When Sn substituting for Al in MgSc2Ru4Al in P4/mmm (1 in 4) is calculated with r2SCAN, the lattice constant a is 4.428 Å, the lattice constant c is 6.276 Å, the mean distance from the doped site to its 8 nearest neighbours is 2.733 Å and the change in volume per atom is 1.401 %.
When Sn4SeS4 in I4/m is calculated with PBEsol, the computed band gap is 0.00 eV.
We ran PBE0-1/3 on Rb substituting for Fr in FrTlCl3 in R-3 (1 in 6) (remark: doubtful) and found that its computed widest gap near the Fermi level is 3.579 eV.
When tetragonal Hf6TiMnPd4 in I4mm is calculated with AM05 (remark: not the ground state; doubtful: it includes the strain energy of another functional's geometry), the energy of mixing from Hf3TiPd2 and Hf3MnPd2 in the P4mm structure is 32.79 meV/atom.
We ran HSE03 on orthorhombic TaVFe2P2 in Pmn21 and found that its density of states within about 0.4 eV of the Fermi level is 0.291 states/eV per atom.
We ran LDA on the (110) surface of monoclinic CaIrB in C2/m (10.9 Å thin film) and found that its density of states within about 0.2 eV of the Fermi level is 0.310 states/eV per atom.
We ran HSE12s on monoclinic SnPt3S8 in P2/m and found that its computed smallest direct gap is 2.187 eV and its hole mass (harmonic mean over directions) is 1.305 m_e.
We ran optB88-vdW on the (001) surface of tetragonal BaPt4Si4 in I4/m (9.2 Å thin film) (remark: doubtful: it includes the strain energy of another functional's geometry) and found that its surface energy is 1.14 J/m2.
We ran PBEsol on As_Ge in scheelite-type HfGeO4 (12.5% As doping) and found that its computed widest gap near the Fermi level is 2.167 eV and its computed gap between filled and empty levels is 0.020 eV.
When Mo_Ti in cubic TiAl3 (1/8 substitution) is calculated with optPBE-vdW (remark: doubtful), the substitution energy is 1.19 eV.
We ran r2SCAN on the (010) surface of triclinic ordered Zr0.5Ti0.5Si2 in P-1 (15.1 Å thin film) and found that its mean distance to the nearest neighbour is 2.485 Å, its distance between the film's outermost nuclei is 14.19 Å and its shortest distance between two atoms is 2.334 Å.
When the (11-20) surface of trigonal ordered In0.5Al0.5As0.25Sb0.75 in P3m1 (11.0 Å thin film) is calculated with HSE06 (remark: doubtful: it includes the strain energy of another functional's geometry), the surface energy is 0.45 J/m2.
We ran vdW-DF3-opt2 on Zr substituting for Nb in Ti3Nb2Ru5 in P-1 (1 in 6) (remark: doubtful: it includes the strain energy of another functional's geometry) and found that its substitution energy is -0.74 eV.
When Sn substituting for As in Cu2AsO4 in I41/amd (1 in 4) is calculated with r2SCAN+D3(BJ), the density of states within about 0.4 eV of the Fermi level is 0.279 states/eV per atom, the spin polarisation near the Fermi level is -98.78 %, the net spin moment of the cell is 5.002 μB and the largest spin moment on one atom is 0.490 μB.
When the (100) surface of RuB2 in Pmmn (5.7 Å film) is calculated with r2SCAN+rVV10 (remark: doubtful: it includes the strain energy of another functional's geometry), the surface energy is 2.97 J/m2.
We ran mBEEF on the (001) surface of AgCu3 in Imma (14.7 Å film) (remark: doubtful) and found that its density of states within about 0.2 eV of the Fermi level is 0.287 states/eV per atom.
We ran HSE06 on V_Cl[0] (site 2 of 2) in orthorhombic CsPbCl3 in Pnma (40-atom cell, μ_i = μ_i(pure element)) (remark: doubtful: it includes the strain energy of another functional's geometry) and found that its formation energy is 3.44 eV.
When Sc_Y (16-fold site) in monoclinic Y3Cu7Zn2 in C2/m (1/9 substitution) is calculated with r2SCAN+SOC (remark: doubtful: it includes the strain energy of another functional's geometry), the substitution energy is -0.12 eV.
We ran WC on Cu substituting for Ni (next to 3 Fe and 9 Ni) in Fe3Co3Ni4 in P3m1 (25% Cu) and found that its density of states within about 0.4 eV of the Fermi level is 1.093 states/eV per atom, its spin polarisation near the Fermi level is -36.06 %, its net spin moment of the cell is 13.6 μB and its largest spin moment on one atom is 2.264 μB.
We ran PBEsol on In_Cd in trigonal CdZn2Se3 in P3m1 (1/4 substitution) and found that its lattice constant a is 4.084 Å, its lattice constant c is 10.23 Å, its mean distance from the doped site to its 4 nearest neighbours is 2.660 Å and its change in volume per atom is 1.535 %.
When O substituting for F in Cs4HF3 in Pm-3m (1 in 12) is calculated with HSE06, the computed widest gap near the Fermi level is 2.579 eV, the computed gap between filled and empty levels is 1.288 eV, the net spin moment of the cell is 1 μB and the largest spin moment on one atom is 0.957 μB.
Measurements on bulk InP (F-43m) find a band gap of 1.35 eV (300 K). We ran r2SCAN+D3(BJ) on the (001) surface of tetragonal InP in P42/mnm (10.4 Å thin film) and found that its computed band gap is 1.06 eV.
We ran r2SCAN+D3(BJ) on As substituting for Se (site 3 of 5) in Hf2Zr3Se10 in P-1 (1 in 20) and found that its lattice constant a is 3.774 Å, its lattice constant b is 8.924 Å, its lattice constant c is 11.71 Å, its mean distance from the doped site to its 3 nearest neighbours is 2.643 Å and its change in volume per atom is -1.571 %.
We ran r2SCAN on orthorhombic Sc10Bi3Sb5Te2 in Amm2 and found that its formation energy is -1.09 eV/atom.
When rhombohedral CdRhF6 in R-3 is calculated with r2SCAN+D3(BJ), the largest spin moment on one atom is 0.644 μB.
We ran HISS on the (001) surface of cubic AgAl in Fd-3m (4.0 Å thin film) and found that its computed band gap is 0.00 eV.
We ran MACE-MPA-0 (machine-learned potential) on the (100) surface of tetragonal TiPt7 in I4/mmm (7.8 Å thin film) and found that its surface energy is 2.11 J/m2.
When monoclinic Ta4VS8 in Cm is calculated with PET-OMat-S (machine-learned potential), the formation energy is -0.99 eV/atom.
When monoclinic V2Sn3Se10 in C2/m is calculated with r2SCAN (remark: doubtful: it includes the strain energy of another functional's geometry), the formation energy is -0.52 eV/atom.
We ran r2SCAN on monoclinic YScTa2Ir4SbP3 in Pm and found that its mean electron effective mass is 0.27 m_e.
When Bi_Sc in monoclinic ScHfZr2N in P2/m (1/6 substitution) is calculated with r2SCAN, the substitution energy is -0.20 eV.
We ran r2SCAN on monoclinic Y4N2S2Se in C2/m and found that its hole mass (harmonic mean over directions) is 0.629 m_e.